First-principles data

formula & space group & case & theory & remark & result \\
\hline
AlCTi$_{2}$ & P6$_{3}$/mmc & vacancy-mediated migration of vanadium, starting from V on Al's site and a vacancy of Al, whose lowest pair has V moved to Ti's site & RPBE on r2SCAN geometries & not checked against measurements; the host rearranges differently round the pair and the lone vacancy & solute–vacancy binding energy (positive = attractive) 0.27 eV \\
polar orthorhombic (Pca21) ZrO2 with Al on 6.25% of the cation sites and Ta on 6.25% of the cation sites & - & (001) film at 0% biaxial strain, one quasi-random Zr28Al2Ta2O64 cell, uniform polarization reversal with the polar and spacer layers swapping roles & PBEsol & not checked against measurements & energy barrier to polarisation reversal, ΔE$_{b}$ 29.7 meV per formula unit; ΔE between final and initial polarization states, E$_{final}$ − E$_{initial}$, with dopants kept on their original sites 8.3 meV per formula unit; ferroelectric polarization P$_{s}$ along c, half of the total reversal 2P_s 47.9 μC cm⁻² \\
bare (1-102) surface of α-Al$_{2}$O$_{3}$ & - & ordered monolayer of the phosphonic acid C12H27O3P (R-PO(OH)2 → RPO3H* + H*, R = dodecyl, H* on a surface anion), 4.11 molecules per nm², 1 per cell & rev-vdW-DF2 & this kind of calculation missed its lab check & coating thickness t (highest atom of the surface before coating to highest atom of the monolayer, H ignored) 13.6 Å \\
monoclinic O$_{2}$Zr & - & Tc substituting for Zr, net spin 2 μB at charge -3 and 1 μB at charge -4, in a metastable form at charge -4 & HISS & one charge is never the lowest (negative U); the spin is unsure; a lower electronic state was found; one charge would lose its carrier to a band; such values missed their lab check & Franck–Condon relaxation energy in charge state -3 after a vertical transition from charge state -4 1.44 eV; Huang–Rhys factor S for relaxation in charge state -3 from the geometry of charge state -4 45; effective vibrational energy ħΩ of the charge -3 state along the -3/-4 configuration coordinate 28 meV; Franck–Condon relaxation energy in charge state -4 after a vertical transition from charge state -3 0.96 eV; Huang–Rhys factor S for relaxation in charge state -4 from the geometry of charge state -3 28; effective vibrational energy ħΩ of the charge -4 state along the -3/-4 configuration coordinate 28 meV \\
α-quartz O$_{2}$Si & - & B substituting for Si complexed with K at an interstitial site, charge 0 & r²SCAN & - & average Bader charge of 2 O atoms 1.5 Å from the defect center -1.60 e; QTAIM charge of a single O atom 2.0 Å away from the defect centre -1.61 e; QTAIM charge of a single Si atom 2.7 Å away from the defect centre 3.22 e; QTAIM charge of a single O atom 2.8 Å away from the defect centre -1.60 e; QTAIM charge of a single Si atom 3.0 Å away from the defect centre 3.23 e; QTAIM charge of a single O atom 3.0 Å away from the defect centre -1.62 e \\
cleavage by aqueous HCl of the Zr–N bond in a Zr(OH)$_{3}$-NHZr(OH)$_{3}$ cluster modeling the oxidized surface of zirconium nitride & - & 3 further explicit waters, etchant at 1 mol/L, its parts already together, a path on which the metal first binds the new group & LC-ωPBE-D3(BJ)/SMD//B3LYP-D4 & this method missed its lab check; the change with temperature is unreliable; the metal has fewer neighbors than in many solids, so may react far more easily than its film; the metal may hold too few waters; ωB97M-V's barriers on metals are below measured ones; forms with a further bridge, which can be much lower, were left out & log10 k (Eyring, per bond, k in s⁻¹, 80 °C, 1 M preassociated etchant) 5.5 \\
InGaZnO4 & P2/m & W on In's site next to a vacancy of Ga, Ga and Zn ordered in rows, charge -1, spin 1/2, on the In site with 6 O at a mean 2.19 Å, about C1 symmetry, nucleus: In with 6 O at 2.12 to 2.26 Å, 3.34 Å from the atom with the most spin & HSE06 & sensitive to the k-mesh & NQCC of ¹¹⁵In 216 MHz; EFG asymmetry parameter η 0.74; integrated spin magnetization in the atom's Voronoi volume 0.013 electrons; local s-channel spin population (PAW-sphere projection) 0.011 electrons; site-projected net spin of p character (PAW sphere) 0.004 electrons; d-projected spin magnetization within the atom's PAW sphere 0.001 electrons \\
β-N$_{4}$Si$_{3}$ & - & Ir substituting for Si, charge -2, spin 1/2, about C1 symmetry, nucleus: Si with 4 N at 1.66 to 1.78 Å, 2.78 Å from the atom with the most spin & DD-PBE0 on HSE06 geometries & the ground state is unsure & integrated spin magnetization in the atom's Voronoi volume 0.032 electrons \\
N$_{3}$Ta$_{4}$ & I4/mmm & Al substituting for Ta, vacancy-ordered rock-salt structure, the lowest of the inequivalent sites & PBEsol on r2SCAN geometries & not checked against measurements & heat of solution of aluminum (references: bulk Al and bulk Ta) 0.97 eV \\
Si$_{4}$O$_{5}$N$_{2}$-on-silicon system with (001) substrate orientation & - & Si atom (bonded to 1 H at 1.50 Å, 1 O at 1.64 Å and 2 Si at 2.36 to 2.39 Å; 3.1 Å from the defect's centre; 1.0 Å into the Si from the interface) at a regular Si-Si bond with added 2 H (charge 0; 1.0 Å into the Si from the interface) in a stack & r2SCAN ΔSCF on HSE06 geometries & atoms' shifts narrowly missed their lab check; one small model of the interface; a bond of the stack has broken; the frozen core made Si's shifts 12% too large in test molecules & ΔBE (Si 2p, same atom, with defect minus without) -0.08 eV \\
4H-CSi & - & Be substituting for Si complexed with H at an interstitial site, 4H polytype, charge 0, spin 1/2, on the quasi-cubic site of Si, about C1 symmetry, nucleus: Si with 4 C at 1.87 to 1.92 Å, 1.87 Å from the atom with the most spin & HSE06 & the isotropic part lacks core polarization & ²⁹Si Fermi contact term 24.3 MHz; ²⁹Si dipolar hyperfine coupling T (A∥ = a$_{iso}$ + 2T) -1.63 MHz \\
NNb$_{2}$ & P-31m & In substituting for Nb, rich limits set by the pure elements or spontaneous vacancies, ignoring other compounds & r²SCAN & not checked against measurements & dissolution energy of In from bulk In (Nb-rich) 2.87 eV; dissolution energy of In from bulk In (N-rich) 1.29 eV \\